L12 NbRu3(311) surface, slab thickness = 7.0 Å
functional: r2SCAN
theoretical band gap: 0.00 eV
observed: bulk NbRu3 (phase not stated): band gap 0 eV (a metal, no gap)